Simulation summary

compound  symmetry  system  theory  remark  result  measured
RuRh3  I4/mmm, tetragonal  (100) slab, 3.8-Å-thick slab  PET-OMat-S (machine-learned potential)  -  γ_surf 2.50 J/m2  -
Cd6STe5  P3m1, trigonal  Al at the Cd position (Al_Cd) (site 4 of 6), 1 out of 18  PBEsol+D3(BJ)  -  computed largest spacing between adjacent energy levels near the Fermi level 0.375 eV; computed gap between the highest occupied and lowest unoccupied levels 0.000 eV  -
ScGa2AlN4  Pm, monoclinic  -  LDA  doubtful  orientationally averaged effective hole mass (harmonic average) 0.634 m0  -
BaScAu  P4/nmm, tetragonal  Zr at the Sc position (Zr_Sc), 1 out of 8  r²SCAN  -  substitution energy 0.48 eV  -
AsP  -  Ge at the As position (Ge_As) in a sheet, 25% Ge doping  SOGGA  doubtful  WF 4.93 eV  -
Zr7C3N4  Cm, monoclinic  neutral C monovacancy (V_C) (site 2 of 3), cell size N_atoms = 42  SOGGA  -  average DOS within approximately ±0.4 eV of the Fermi level 0.271 states/eV per atom  -
Cd3Zn2SeTe4  Imm2, orthorhombic  (100) slab, 8.8-Å-thick slab  PBEsol  -  computed Eg^dir 1.426 eV  -
Ca2Pt7CuP3  I-4m2, tetragonal  neutral H interstitial (H_i), 26-atom cell, chemical potentials of the pure elements  PBEsol  -  formation energy 0.31 eV  -
Ti4IrRh  P4/mmm, tetragonal  (101) slab, 8.7-Å-thick slab  r²SCAN  -  mean nearest-neighbour distance 2.584 Å; film thickness measured between the outermost atomic centers 7.664 Å; smallest interatomic separation 2.491 Å  -
CrRh8  I4/mmm, tetragonal  (110) slab, 11.3-Å-thick slab  HISS  -  WF 4.94 eV  -
La2RhSn4  Amm2, orthorhombic  -  PET-MAD-S 1.6 (machine-learned potential)  -  bulk modulus B 55 GPa  -
Cu2HfS3  P2_1/m, monoclinic  (100) slab, 6.0-Å-thick slab  HSE06+BSE  -  Eb (lowest direct exciton) 0.679 eV  -
Ta5Rh  Cmmm, orthorhombic  neutral Ta monovacancy (V_Ta) (next to 4 Rh and 4 Ta), tantalum-rich, 36 atoms/cell  r²SCAN  -  formation energy 3.13 eV  -
BaPt4Si4  I4/m  (100) surface, 8.4 Å film  MACE-MPA-0 (machine-learned potential)  -  γ_surf 1.16 J/m2  -
MoMnAs  F-43m, cubic  (110) slab, 7.9-Å-thick slab  r²SCAN  -  WF 4.33 eV  -
trirutile zinc tantalate  -  C at the O position (C_O) (site 1 of 2), 8.33% C doping  HSE06  -  a-axis lattice constant 4.772 Å; unit cell dimension c 9.288 Å; mean dopant-site bond length (CN = 3) 2.154 Å; ΔV/V (per-atom volumes) 2.272 %  -
Sr2Pt4Zn3Al  P-4m2, tetragonal  -  vdW-DF3-opt2  -  average DOS within approximately ±0.4 eV of the Fermi level 0.340 states/eV per atom  -
nickel disilicide  Fm-3m, cubic  Ag at the Si position (Ag_Si), 1 out of 16  r²SCAN  -  substitution energy 0.72 eV  -
ZrTa2WC4  R3m  -  MACE-MPA-0 (machine-learned potential)  without LO-TO splitting  ω_max(Γ) 661 1/cm  -
4H-cadmium dibromide  -  isolated sheet, layer count 1  HSE06+D3  -  computed band gap Eg 4.55 eV  bulk CdBr2 (R-3m): band gap = 4.5 eV
Pt2CuAl  P4/mmm, tetragonal  Cd at the Cu position (Cd_Cu), 1 out of 8  r2SCAN+D3(BJ)  -  substitution energy 0.54 eV  -
SrPdSb  -  film with its surfaces parallel to the (11-20) planes, ca. 9 Å thick, in the ordered crystal's own setting, outermost Sb sites occupied by Bi  PBEsol  -  mean nearest-neighbour distance 2.803 Å; vertical distance between the top and bottom atoms 7.585 Å; substituent–host NN distance in the slab 2.684 Å  -
Ca5Ag  C2/m, monoclinic  -  PBEsol  -  average DOS within approximately ±0.4 eV of the Fermi level 1.109 states/eV per atom  -
PtSeTe  P2_1/m, monoclinic  (010) slab, 9.8-Å-thick slab  LDA  -  computed band gap Eg 0.00 eV  -
TiNi2Al  Fm-3m, cubic  (110) slab, 8.2-Å-thick slab  PBEsol  -  WF 4.31 eV  -
MnNiN2  I-42d  Fe substituting for Ni, 1 in 8  r2SCAN+rVV10  -  substitution energy -0.38 eV  -
Ca3Mg3In2Ga  -  film with its surfaces parallel to the (10-10) planes, thickness: approx. 14 Å, indexing: ordered cell  WC  doubtful  average DOS within approximately ±0.2 eV of the Fermi level 0.599 states/eV per atom  -
LiAlSe2  I-42d  (110) surface, 4.1 Å film  HSEsol  -  E_vac − E_CBM 2.88 eV  -
Ti5NbIr6  Immm, orthorhombic  -  MACE-MPA-0 (machine-learned potential)  -  VRH shear modulus G 96.22 GPa; VRH Young's modulus 254.7 GPa; Voigt-Reuss-Hill Poisson ratio ν_VRH 0.323; longitudinal wave velocity of the polycrystalline aggregate 5.208 km s⁻¹; polycrystalline shear wave velocity 2.661 km s⁻¹; elastic Debye temperature θD 358.9 K  -
NiSi  Pmmn  Al substituting for Ni, 1 in 16  r²SCAN  -  average DOS within approximately ±0.4 eV of the Fermi level 0.332 states/eV per atom  -
Sr6Sb3O2  I4/mmm, tetragonal  -  PBEsol  -  average DOS within approximately ±0.4 eV of the Fermi level 0.550 states/eV per atom; VRH shear modulus G 21.23 GPa; VRH Young's modulus 54.71 GPa; C11 65.30 GPa; C12 38.80 GPa; C13 25.73 GPa  -
SrNi4O8  R-3m, rhombohedral  -  PBEsol+DMFT  -  largest long-lived d-shell local moment in the paramagnetic state 1.682 μ_B; largest instantaneous d-electron local moment 1.775 μ_B  -